Relaxed structures from a DFT study of P on As's site at the Ga core of the perfect 60° dislocation in GaAs (F-43m)

They can include metastable forms and reference structures, such as a clean host or a free molecule. Learned potentials proposed many of the starting structures, and made any amorphous part.

The defect in the dipole's cell (As287Ga288P, charge -2), relaxed in r2SCAN:
576
Lattice="18.9511 -19.7375 -0.8986 22.6495 19.7375 0.508 0 0 16.0337" pbc="T T T"
As 24.827 -0.416 -0.212
As 23.013 -3.705 0.014
Ga 18.332 -2.883 0.001
Ga 25.317 -2.851 0.01
Ga 23.178 -6.166 0.139
As 16.097 -3.759 0.086
As 30.322 -3.391 0.146
As 20.644 -16.859 0.205
Ga 23.022 -16.024 0.203
As 23.187 -13.556 0.234
Ga 25.551 -12.758 0.25
As 25.606 -10.267 0.229
Ga 20.92 -9.454 0.22
As 20.87 -6.993 0.162
As 27.957 -6.902 0.2
Ga 16.261 -6.201 0.223
Ga 16.095 -16.05 0.254
As 16.262 -13.592 0.321
Ga 18.565 -12.748 0.261
As 18.616 -10.291 0.265
Ga 27.952 -9.42 0.267
Ga 30.295 -5.944 0.254
Ga 14.06 -9.492 0.384
As 14.007 -7.068 0.389
Ga 11.646 -3.024 0.415
As 11.141 -0.648 0.384
As 11.778 -10.302 0.511
Ga 32.865 -2.694 0.458
Ga 9.472 -6.374 0.622
As 40.442 -0.441 0.65
As 33.404 -0.262 0.564
Ga 35.841 0.434 0.625
As 7.16 -7.054 0.729
As 9.471 -3.99 0.743
As 36.433 2.856 0.817
Ga 5.173 -2.858 0.875
Ga 1.205 0.441 1.04
Ga 32.132 3.941 0.985
Ga 34.43 7.025 0.954
As 5.717 -0.441 1.068
Ga 8.139 0.33 1.064
As 8.823 2.745 1.137
As 32.121 6.338 1.062
As 29.88 3.147 1.222
Ga 29.812 10.273 1.172
Ga 11.357 3.456 1.267
As 11.314 6.008 1.25
Ga 13.65 6.932 1.329
Ga 27.548 7.1 1.291
As 13.655 9.454 1.272
As 27.511 9.516 1.289
Ga 16.003 10.276 1.346
As 16.065 12.761 1.341
Ga 25.331 13.588 1.349
Ga 25.45 3.726 1.441
As 18.406 6.148 1.416
As 25.311 6.179 1.378
Ga 20.715 6.976 1.418
As 20.671 9.438 1.382
Ga 22.977 10.273 1.361
As 23.03 12.731 1.381
Ga 18.426 13.557 1.389
As 18.626 16.019 1.441
As 25.507 16.041 1.418
As 14.444 -0.546 1.548
As 16.253 2.835 1.471
As 23.207 2.86 1.534
Ga 18.559 3.683 1.506
Ga 20.998 16.86 1.456
Ga 16.673 0.385 1.678
Ga 23.626 0.42 1.749
As 21.365 -0.44 1.764
As 28.261 -0.354 1.766
As 19.517 -3.718 2.027
Ga 21.795 -2.881 1.99
Ga 30.256 0.909 2.026
As 26.606 -3.646 2.059
Ga 14.931 -2.933 2.073
Ga 28.959 -2.751 2.103
As 17.186 -16.887 2.245
Ga 19.523 -16.026 2.213
Ga 22.031 -12.734 2.238
As 22.089 -10.268 2.227
Ga 24.42 -9.447 2.223
As 17.416 -7.019 2.227
As 24.387 -6.972 2.16
Ga 19.694 -6.173 2.159
Ga 26.715 -6.121 2.182
As 19.701 -13.567 2.258
Ga 15.166 -12.743 2.342
As 29.117 -10.307 2.29
Ga 17.474 -9.466 2.275
As 31.472 -6.867 2.291
As 15.192 -10.305 2.373
Ga 12.866 -6.274 2.412
Ga 33.854 -6.106 2.433
As 12.749 -3.86 2.398
Ga 10.633 -9.534 2.54
As 34.014 -3.624 2.463
Ga 36.448 -2.856 2.544
As 10.61 -7.132 2.598
As 36.948 -0.424 2.623
Ga 39.337 0.415 2.646
Ga 32.565 0.706 2.697
Ga 6.074 -6.213 2.759
Ga 8.462 -3.097 2.79
As 6.16 -3.779 2.854
Ga 35.44 3.769 2.85
As 35.527 6.197 2.94
As 2.288 -0.414 3.033
As 33.152 3.068 2.975
As 9.05 -0.729 3.092
Ga 4.659 0.438 3.069
As 5.207 2.867 3.102
Ga 7.653 3.624 3.135
Ga 30.993 7.095 3.098
As 7.759 6.117 3.16
Ga 10.138 6.901 3.232
As 30.961 9.503 3.153
As 12.666 2.706 3.31
Ga 28.769 3.909 3.257
As 28.707 6.318 3.271
Ga 12.486 10.34 3.252
Ga 26.392 10.307 3.311
As 26.423 12.744 3.341
Ga 13.145 0.233 3.429
Ga 14.987 3.638 3.43
As 14.876 6.125 3.358
As 21.883 6.154 3.432
Ga 17.207 6.964 3.404
Ga 24.167 6.994 3.386
As 17.18 9.439 3.359
As 24.113 9.448 3.362
Ga 19.51 10.259 3.383
As 19.575 12.723 3.39
Ga 21.903 13.558 3.392
As 22.105 16.017 3.448
Ga 24.436 16.891 3.434
As 19.768 2.855 3.539
As 26.601 2.912 3.461
Ga 22.048 3.696 3.524
As 17.9 -0.446 3.729
Ga 20.164 0.407 3.729
Ga 27.06 0.495 3.742
As 24.831 -0.43 3.8
As 23.018 -3.705 4.023
Ga 18.334 -2.882 4.01
Ga 25.33 -2.866 4.027
Ga 23.179 -6.168 4.149
As 16.098 -3.758 4.095
As 20.644 -16.858 4.208
Ga 23.022 -16.024 4.209
As 23.187 -13.556 4.241
As 25.606 -10.269 4.237
Ga 20.921 -9.453 4.229
As 20.871 -6.992 4.171
As 27.958 -6.91 4.211
Ga 16.262 -6.2 4.231
As 30.342 -3.425 4.186
Ga 16.107 -16.046 4.268
As 16.266 -13.589 4.332
Ga 25.551 -12.76 4.258
Ga 18.569 -12.746 4.271
As 18.618 -10.289 4.274
Ga 27.953 -9.427 4.277
Ga 30.304 -5.974 4.272
Ga 14.06 -9.492 4.394
As 14.007 -7.068 4.398
Ga 11.644 -3.026 4.422
As 11.139 -0.651 4.391
As 11.778 -10.302 4.522
Ga 32.894 -2.735 4.471
Ga 9.471 -6.379 4.63
As 40.447 -0.439 4.63
As 7.16 -7.061 4.737
As 33.519 -0.317 4.666
Ga 35.925 0.433 4.66
As 9.47 -3.993 4.751
As 36.447 2.863 4.839
Ga 5.172 -2.856 4.882
Ga 1.209 0.442 5.034
Ga 32.129 3.94 5.032
Ga 34.432 7.025 4.971
As 5.715 -0.439 5.077
Ga 8.137 0.331 5.073
As 8.822 2.745 5.145
As 32.122 6.337 5.082
Ga 29.812 10.265 5.183
As 29.887 3.118 5.258
Ga 11.356 3.456 5.274
As 11.313 6.008 5.258
Ga 13.649 6.932 5.336
Ga 27.571 7.05 5.307
As 13.654 9.453 5.279
As 27.521 9.48 5.295
Ga 16.003 10.272 5.35
As 16.066 12.756 5.34
As 18.404 6.148 5.424
As 25.316 6.174 5.39
Ga 20.712 6.976 5.427
As 20.668 9.438 5.39
Ga 22.974 10.273 5.371
As 23.028 12.732 5.389
Ga 18.426 13.555 5.392
Ga 25.328 13.596 5.354
As 18.63 16.018 5.437
As 25.505 16.046 5.425
As 16.25 2.835 5.479
As 23.224 2.856 5.545
Ga 18.556 3.682 5.515
Ga 25.471 3.725 5.474
Ga 21.003 16.861 5.457
As 14.443 -0.546 5.555
Ga 16.672 0.384 5.683
As 21.374 -0.439 5.773
As 28.283 -0.355 5.814
Ga 23.641 0.415 5.773
As 19.519 -3.717 6.035
Ga 21.797 -2.881 5.999
As 26.61 -3.65 6.076
Ga 14.929 -2.934 6.08
Ga 28.965 -2.759 6.131
Ga 30.296 0.883 6.095
Ga 19.533 -16.024 6.222
Ga 22.035 -12.733 6.246
As 22.09 -10.267 6.236
Ga 24.421 -9.447 6.232
As 17.416 -7.018 6.236
As 24.388 -6.973 6.169
Ga 19.694 -6.172 6.167
Ga 26.718 -6.126 6.195
As 17.203 -16.884 6.255
As 19.707 -13.565 6.267
As 29.116 -10.311 6.301
Ga 17.475 -9.466 6.284
As 31.475 -6.88 6.311
Ga 15.167 -12.742 6.354
As 15.192 -10.305 6.383
Ga 12.865 -6.275 6.42
Ga 33.86 -6.13 6.439
As 12.748 -3.86 6.406
As 34.036 -3.657 6.471
Ga 10.631 -9.537 6.551
As 10.609 -7.135 6.607
Ga 36.471 -2.869 6.551
As 37.037 -0.445 6.626
Ga 39.393 0.415 6.646
Ga 32.614 0.706 6.737
Ga 6.072 -6.211 6.764
Ga 8.461 -3.096 6.797
As 6.159 -3.777 6.861
Ga 35.442 3.771 6.873
As 2.279 -0.411 7.039
As 33.155 3.072 7.015
As 35.528 6.198 6.956
As 9.051 -0.728 7.099
Ga 4.653 0.438 7.077
As 5.204 2.867 7.11
Ga 7.651 3.623 7.143
Ga 30.988 7.088 7.121
As 7.758 6.116 7.168
Ga 10.137 6.899 7.242
As 30.96 9.497 7.165
As 12.666 2.707 7.319
As 28.72 6.268 7.296
Ga 12.486 10.331 7.264
Ga 26.388 10.312 7.299
As 26.421 12.748 7.339
Ga 13.145 0.235 7.436
Ga 14.986 3.639 7.438
Ga 28.817 3.84 7.369
As 14.875 6.127 7.367
As 21.881 6.153 7.436
Ga 17.206 6.966 7.412
Ga 24.166 6.991 7.397
As 17.178 9.442 7.367
As 24.112 9.446 7.368
Ga 19.508 10.261 7.391
As 19.572 12.726 7.397
Ga 21.901 13.562 7.399
Ga 24.434 16.894 7.442
As 19.768 2.855 7.543
As 26.616 2.895 7.487
Ga 22.049 3.695 7.53
As 22.102 16.021 7.455
As 17.895 -0.448 7.732
Ga 20.158 0.406 7.731
As 24.852 -0.427 7.82
Ga 27.1 0.48 7.821
As 23.017 -3.706 8.031
Ga 18.332 -2.884 8.016
Ga 25.328 -2.866 8.044
As 16.096 -3.76 8.102
As 20.647 -16.857 8.219
Ga 23.023 -16.024 8.219
As 25.606 -10.27 8.247
Ga 20.922 -9.453 8.238
As 20.87 -6.993 8.179
As 27.959 -6.91 8.224
Ga 16.26 -6.202 8.24
Ga 23.178 -6.168 8.158
As 30.35 -3.422 8.204
Ga 16.115 -16.046 8.277
As 16.272 -13.589 8.341
As 23.188 -13.557 8.25
Ga 25.551 -12.76 8.267
Ga 18.572 -12.746 8.28
As 18.619 -10.289 8.282
Ga 27.952 -9.425 8.287
Ga 30.304 -5.967 8.285
Ga 14.055 -9.497 8.404
As 14.005 -7.071 8.406
Ga 11.644 -3.024 8.431
As 11.139 -0.648 8.4
As 11.773 -10.312 8.531
Ga 32.918 -2.755 8.468
Ga 9.471 -6.375 8.638
As 33.65 -0.374 8.612
Ga 36.005 0.42 8.644
As 7.159 -7.054 8.743
As 40.454 -0.439 8.653
As 9.47 -3.99 8.759
As 36.463 2.859 8.85
Ga 5.17 -2.856 8.89
Ga 34.418 7.012 8.986
As 5.711 -0.438 9.085
Ga 8.136 0.331 9.081
Ga 1.212 0.442 9.051
Ga 32.075 3.903 9.078
As 32.11 6.309 9.098
As 8.821 2.746 9.153
Ga 29.809 10.273 9.188
Ga 11.356 3.456 9.284
As 11.313 6.008 9.268
Ga 13.649 6.933 9.347
Ga 27.552 7.088 9.284
As 13.653 9.455 9.294
As 27.511 9.507 9.285
As 29.896 2.949 9.362
As 18.404 6.15 9.432
As 25.315 6.165 9.394
Ga 20.713 6.977 9.434
As 20.668 9.44 9.397
Ga 16.003 10.272 9.363
Ga 22.974 10.276 9.376
As 23.027 12.736 9.396
As 16.065 12.755 9.357
Ga 18.426 13.554 9.404
Ga 25.329 13.592 9.36
As 25.503 16.045 9.433
As 16.251 2.835 9.486
As 23.216 2.857 9.549
Ga 18.557 3.683 9.52
Ga 25.472 3.707 9.494
As 18.634 16.015 9.454
Ga 21.005 16.863 9.469
As 14.444 -0.545 9.562
Ga 16.673 0.385 9.69
As 21.358 -0.443 9.773
Ga 23.619 0.414 9.769
As 28.322 -0.347 9.878
As 19.514 -3.719 10.042
Ga 21.791 -2.883 10.004
As 26.602 -3.657 10.087
Ga 14.93 -2.932 10.088
Ga 28.949 -2.735 10.136
Ga 19.532 -16.026 10.233
As 22.088 -10.271 10.244
Ga 24.417 -9.451 10.241
As 17.415 -7.019 10.244
As 24.382 -6.98 10.178
Ga 19.693 -6.174 10.175
Ga 26.707 -6.125 10.204
As 17.203 -16.886 10.268
As 19.706 -13.567 10.276
Ga 22.033 -12.735 10.256
As 29.117 -10.307 10.311
Ga 17.475 -9.466 10.292
As 31.471 -6.864 10.329
Ga 15.169 -12.742 10.361
As 15.193 -10.305 10.391
Ga 12.866 -6.272 10.428
As 12.749 -3.858 10.414
Ga 33.858 -6.119 10.456
As 34.033 -3.647 10.494
Ga 10.631 -9.53 10.557
As 10.611 -7.129 10.614
Ga 36.467 -2.864 10.563
Ga 32.676 0.62 10.606
As 37.029 -0.443 10.659
Ga 39.384 0.412 10.669
Ga 30.311 0.762 10.678
Ga 6.072 -6.21 10.772
Ga 8.461 -3.096 10.806
As 6.159 -3.776 10.869
Ga 35.435 3.767 10.882
As 33.171 3.02 11.012
As 35.534 6.195 10.962
As 9.05 -0.728 11.108
As 2.279 -0.412 11.055
Ga 4.653 0.438 11.089
As 5.205 2.867 11.12
Ga 30.974 7.104 11.116
Ga 7.652 3.624 11.153
As 7.759 6.117 11.178
As 30.959 9.511 11.168
As 12.667 2.707 11.327
Ga 28.771 3.954 11.266
As 28.681 6.354 11.279
Ga 10.138 6.902 11.251
Ga 12.484 10.342 11.277
Ga 26.389 10.309 11.309
As 26.422 12.747 11.348
Ga 13.146 0.235 11.445
Ga 14.988 3.639 11.446
As 14.876 6.126 11.376
As 21.883 6.154 11.443
Ga 17.207 6.966 11.421
Ga 24.167 6.997 11.395
As 17.179 9.443 11.379
As 24.111 9.45 11.373
Ga 19.51 10.262 11.4
As 19.572 12.727 11.409
Ga 21.901 13.563 11.409
As 26.627 2.866 11.488
Ga 22.044 3.695 11.535
As 22.101 16.022 11.469
Ga 24.434 16.893 11.453
As 19.765 2.855 11.551
As 17.895 -0.447 11.742
Ga 20.158 0.407 11.739
As 24.779 -0.434 11.821
Ga 27.04 0.398 11.826
As 23.003 -3.715 12.038
Ga 18.333 -2.883 12.025
Ga 25.305 -2.862 12.04
As 16.097 -3.758 12.111
As 20.645 -16.859 12.231
Ga 23.023 -16.024 12.229
Ga 20.919 -9.456 12.247
As 20.866 -6.997 12.188
As 27.96 -6.9 12.231
Ga 16.262 -6.2 12.248
Ga 23.172 -6.173 12.166
As 30.344 -3.376 12.211
Ga 16.109 -16.049 12.287
As 16.269 -13.592 12.349
As 23.188 -13.556 12.259
Ga 25.552 -12.758 12.276
Ga 18.569 -12.748 12.289
As 18.616 -10.292 12.291
As 25.607 -10.267 12.255
Ga 27.953 -9.418 12.296
Ga 30.297 -5.931 12.301
Ga 14.06 -9.49 12.411
As 14.008 -7.066 12.414
Ga 11.645 -3.023 12.439
As 11.139 -0.647 12.408
As 11.778 -10.298 12.537
Ga 32.927 -2.69 12.483
Ga 9.472 -6.374 12.646
As 40.442 -0.438 12.677
As 33.597 -0.308 12.663
Ga 35.954 0.412 12.672
As 7.159 -7.052 12.752
As 9.471 -3.99 12.767
Ga 5.171 -2.856 12.899
As 36.461 2.849 12.854
Ga 32.101 3.942 13.039
Ga 34.425 7.029 12.984
As 5.713 -0.439 13.095
Ga 8.137 0.331 13.09
Ga 1.205 0.44 13.067
As 32.117 6.341 13.088
Ga 30.203 0.825 13.239
As 8.822 2.746 13.162
Ga 29.81 10.275 13.196
As 29.828 3.223 13.292
Ga 11.357 3.456 13.292
As 11.314 6.009 13.277
Ga 27.547 7.095 13.306
As 13.655 9.455 13.301
As 27.511 9.513 13.306
Ga 25.462 3.722 13.449
As 18.405 6.15 13.441
As 25.309 6.176 13.398
Ga 13.651 6.933 13.355
Ga 20.715 6.977 13.441
As 20.67 9.44 13.406
Ga 16.003 10.276 13.373
Ga 22.976 10.275 13.385
As 23.028 12.734 13.405
As 16.064 12.761 13.371
Ga 18.425 13.558 13.416
Ga 25.33 13.591 13.369
As 25.504 16.044 13.442
As 16.251 2.835 13.495
Ga 18.557 3.683 13.53
As 18.626 16.02 13.47
Ga 20.998 16.863 13.483
As 14.444 -0.545 13.572
As 23.212 2.858 13.556
Ga 16.674 0.385 13.699
As 21.346 -0.444 13.791
P 28.239 -0.297 13.829
Ga 23.602 0.413 13.785
Ga 21.789 -2.884 14.013
As 19.513 -3.721 14.052
As 26.602 -3.623 14.082
Ga 14.931 -2.932 14.097
Ga 28.91 -2.614 14.097
Ga 19.529 -16.026 14.243
Ga 24.422 -9.442 14.248
As 24.391 -6.966 14.185
Ga 19.691 -6.176 14.184
Ga 26.718 -6.102 14.206
As 17.198 -16.888 14.277
As 19.705 -13.566 14.285
Ga 22.034 -12.732 14.264
As 22.091 -10.266 14.253
As 29.117 -10.307 14.318
Ga 17.471 -9.47 14.3
As 17.413 -7.022 14.253
As 31.474 -6.867 14.325
Ga 15.156 -12.751 14.365
As 15.188 -10.311 14.398
Ga 12.867 -6.272 14.437
As 12.749 -3.857 14.423
Ga 33.855 -6.106 14.467
As 34.016 -3.63 14.51
Ga 10.632 -9.529 14.565
As 10.611 -7.128 14.623
Ga 36.449 -2.86 14.579
Ga 32.297 0.673 14.564
As 36.991 -0.435 14.686
Ga 39.359 0.412 14.692
Ga 6.074 -6.21 14.782
Ga 8.463 -3.096 14.815
As 6.161 -3.777 14.878
Ga 35.399 3.745 14.865
As 33.119 2.997 14.987
As 35.518 6.18 14.961
As 9.053 -0.728 15.116
As 2.28 -0.415 15.065
Ga 4.654 0.437 15.098
As 5.205 2.866 15.129
Ga 30.982 7.103 15.119
Ga 7.652 3.624 15.161
As 7.759 6.117 15.186
As 30.96 9.51 15.177
As 12.668 2.707 15.336
Ga 28.734 3.952 15.292
As 28.687 6.355 15.309
Ga 10.138 6.901 15.259
Ga 12.486 10.341 15.281
Ga 26.388 10.314 15.325
As 14.878 6.126 15.384
Ga 17.209 6.966 15.43
Ga 24.165 6.995 15.404
As 17.18 9.443 15.387
As 24.112 9.449 15.384
Ga 19.511 10.261 15.409
As 19.573 12.726 15.418
As 26.422 12.749 15.361
Ga 21.903 13.561 15.419
Ga 13.148 0.235 15.454
As 26.589 2.909 15.479
Ga 14.989 3.639 15.456
Ga 22.044 3.698 15.539
As 21.881 6.156 15.454
As 22.102 16.019 15.477
Ga 24.435 16.889 15.462
As 19.766 2.855 15.562
Ga 27.074 0.483 15.701
As 17.892 -0.448 15.755
Ga 20.152 0.406 15.755
